Calculated properties

| crystal | space group | case | functional | remark | formation energy relative to that of off-center Cl on Hf's site [eV] |
|---|---|---|---|---|---|
| HfSi2 | Cmcm | Cl on Si's site near Si on Hf's site | RPBE | not checked against measurements | -0.26 |